First-principles data

an O vacancy with added H near the interface of SiO2 on the polar faces of GaN, 0.7 Å into the amorphous SiO2 from interface 1, the Ga face, (0001), of GaN against SiO2 by TASK (remark: one site in one model; includes a wider rearrangement of the stack; the same calculation in HSE06 missed its lab check) -> Et − Ev (+1/-1), GaN 2.10 eV
H interstitial defect near the Al2O3–GaN(0001) interface, z = 5.1 Å into the GaN from interface 2, GaN N face (000-1) against Al2O3, coordination 1 N (q = +1) and 3 Ga (q = -1) by HSE (remark: one site in one model; this method missed its lab check) -> Et − Ev (+1/-1), GaN 2.87 eV, E_CBM(GaN) − ε(+1/-1) 0.34 eV, (+1/-1) charge transition level above the a-Al2O3 VBM 4.35 eV, (+1/-1) charge transition level below the CBM of amorphous Al2O3 1.08 eV